CaMg2AgIn4 (R-3m) / r2SCAN / bare plasma frequency ωpl: 5.73 eV / r.m.s. Fermi speed: 8.68 ×10⁵ m/s / resistivity–mean free path product (ρλ): 14.0 ×10⁻¹⁶ Ω m² / minimum plasma frequency: 5.14 eV / maximum plasma energy ħω_p: 6.01 eV / resistivity × MFP along the best axis: 13.0 ×10⁻¹⁶ Ω m²